First-principles data

WOF4 + SiHCl → WO(SiHClF)F3 (insertion, gas phase) was studied in ωB97X-D3(BJ), where its reacting W-F bond length in reactant 1 equals 1.85 Å, its BO_Mayer(W–F) of the reacting bond in reactant 1 equals 1.02 and its first reactant's Hirshfeld charge on tungsten equals 1.01 e.